{"formula": "AlZr3C2 MAX phase", "case": "Zn at the Al position, 1 out of 6", "xc": "N12", "near-Fermi-level density of states (DOS, window half-width ≈ 0.4 eV) [states/eV per atom]": 0.375}
{"formula": "Co3Ga", "sg": "Fm-3m", "case": "Ir substituting for Co (next to 8 Co), 1 in 24", "xc": "GGA-PBEsol", "remark": "doubtful", "net μ_spin per cell [Bohr magnetons]": 31.86}
{"formula": "In4AlP4Sb", "sg": "Cm", "case": "neutral In vacancy (site 2 of 4), 30-atom cell", "xc": "r²SCAN+D3(BJ)", "remark": "doubtful: the moment doesn't fit the electron count, so bands are partly filled on this k-mesh", "net μ_spin per cell [Bohr magnetons]": 1.444, "maximum site-projected spin moment [Bohr magnetons]": 0.250}
{"formula": "Cu2HgGeS2Te2", "sg": "Fmm2", "case": "Zn substituting for Cu, 1 in 8", "xc": "r²SCAN", "a-axis length [Å]": 8.465, "lattice constant b [Å]": 8.314, "c-axis lattice parameter [Å]": 11.13, "mean dopant–neighbour distance over the 4 closest atoms [Å]": 2.519, "volumetric strain based on volume per atom [%]": 1.323}
{"formula": "MoWSSe3", "sg": "P21/m, monoclinic", "xc": "r²SCAN+D3(BJ)", "cell volume per atom [A^3/atom]": 19.9}
{"formula": "Al4Sc4SO11", "sg": "P1, triclinic", "case": "mid pair", "xc": "vdW-DF2", "computed maximum gap around the Fermi energy [eV]": 3.639, "computed HOMO-LUMO gap [eV]": 3.639}
{"formula": "(100) InZnNO surface", "sg": "Pca21, orthorhombic", "case": "t_film = 11.7 Å", "xc": "SOGGA", "electron affinity (EA) [eV]": 4.88}
{"formula": "(001) RhCaP surface", "sg": "P213, cubic", "case": "t_film = 6.1 Å", "xc": "r²SCAN", "E_surf [J m-2]": 1.37}